Simulation summary

## Al3Ga3Pd4La2 [No. 191]
r²SCAN results
remark: doubtful: it includes the strain energy of another functional's geometry
formation energy per atom: -0.85 eV atom⁻¹

## Ga4As3Bi [No. 25]
r²SCAN results
formation energy per atom: -0.31 eV atom⁻¹

## BiLiSe3 [No. 167]
SevenNet-l3i5 (machine-learned potential) results
remark: doubtful: it relaxed to a cell whose proportions differ from the given one's by over 8%
formation energy per atom: -0.25 eV atom⁻¹

## Zr2PbSiO8 [I-4]
r²SCAN results
remark: doubtful: it includes the strain energy of another functional's geometry
formation energy per atom: -2.85 eV atom⁻¹

## aluminum tantalate (AlTaO4) [No. 7]
GGA-PBE results
remark: doubtful: it includes the strain energy of another functional's geometry
formation energy per atom: -2.93 eV atom⁻¹

## Nb2CaSrO6 [No. 123]
r²SCAN results
formation energy per atom: -3.03 eV atom⁻¹

## Co4GeP8 [I41/a]
GGA-PBE results
formation energy per atom: -0.20 eV atom⁻¹

## ordered PbTe0.5S0.5 [No. 123]
PET-OMat-S (machine-learned potential) results
formation energy per atom: -0.41 eV atom⁻¹

## K2AgF4 [I4/mmm]
vdW-DF-C09 results
formation energy per atom: -2.38 eV atom⁻¹

## NiCo2IrGe4 [No. 123]
GGA-PBEsol results
formation energy per atom: -0.09 eV atom⁻¹

## Mg2GeSiN4 [No. 7]
vdW-DF results
remark: doubtful: it includes the strain energy of another functional's geometry
formation energy per atom: -0.98 eV atom⁻¹

## ZnCd2MgSe4 [No. 156]
GGA-PBEsol results
formation energy per atom: -0.73 eV atom⁻¹

## WBa3S6 [No. 225]
PET-OMAD-S (machine-learned potential) results
formation energy per atom: -1.26 eV atom⁻¹

## Pd3Pt3Sb2 [No. 119]
revTPSS results
remark: doubtful: it includes the strain energy of another functional's geometry
formation energy per atom: -0.38 eV atom⁻¹

## AlGaIn2Sb4 [No. 8]
r²SCAN results
formation energy per atom: -0.24 eV atom⁻¹

## Al3GaAs3Sb [No. 44]
GGA-PBE results
remark: doubtful: it includes the strain energy of another functional's geometry
formation energy per atom: -0.36 eV atom⁻¹